First-principles data

## ScInN2 in P4/mmm, (110) surface, 9.1 Å film
DFT-PBEsol results
remark: doubtful: the gap is so narrow that the bands may be crossed or inverted
calculated smallest direct gap: 0.598 eV

## MoGeSi in I4mm, No. 107
SevenNet-0 (machine-learned potential) results
volume: 14.4 Å³/atom

## WC-type molybdenum mononitride in P-6m2, No. 187, (11-20) facet, 4.3 Å thick film
DFT-PBEsol results
density of states within about 0.2 eV of the Fermi level: 0.719 states/eV per atom

## CoTi, (110) surface slab, ~8 Å thick, outermost Ti replaced by Al
DFT-PBE results
work function: 4.71 eV

## Cs<sub>3</sub>KCl<sub>4</sub> in Im-3m, No. 229
DFT (LDA) results
volume: 29.9 Å³/atom

## InAl2P3 in Imm2, neutral P vacancy (next to 3 Al and 1 In), 30-atom cell, from the pure elements
DFT-PBEsol results
formation energy: 3.75 eV

## ThRu2 in I41/amd, Ba substituting for Th, under +1% of biaxial strain in the (001) plane, 25% Ba
DFT-PBEsol results
lattice constant a: 5.406 Å
lattice constant c: 7.541 Å
mean distance from the doped site to its 16 nearest neighbours: 3.226 Å
change in volume per atom: 1.470 %

## FeNi3B4 in Amm2
DFT-PBE results
magnetic moment: 0.12 μB/atom